Computed values

HSE06 ΔSCF on r2SCAN geometries run on α-quartz SiO2 (P3221), C on O's site next to interstitial H, charge -1, atom: C with 1 H at 1.09 Å and 2 Si at 1.73 Å, part of the defect (remark: such values missed their lab check) finished: C 1s BE shift referenced to the carbon-on-silicon defect with charge 0 = -12.26 eV
rev-vdW-DF2 run on NBN_ads on ruthenium (10-15) (remark: this method missed its lab check) finished: reaction energy to form it from the gases NH₃, BH₃ and H₂ = -1.97 eV